First-principles data

With r2SCAN+rVV10, we obtain for the etch step (*Ge)3Ge(OH) + H2O(g) → (*Ge)2Ge(OH)2 + *GeH (H2O breaking the Ge-Ge back bond) on H/Ge(111) at a coverage of one H on every top-layer Ge atom (supercell cross-section 1.25 nm²) a Ge-O distance at the transition state (a bond that the reaction forms) of 1.89 Å, a Ge-H distance at the transition state (a bond that the reaction forms) of 1.72 Å, a O-H distance at the transition state (a bond that the reaction breaks) of 1.26 Å, a Ge-Ge distance at the transition state (a bond that the reaction breaks) of 3.40 Å and a lower bound on the transition state's imaginary frequency of 824 cm-1.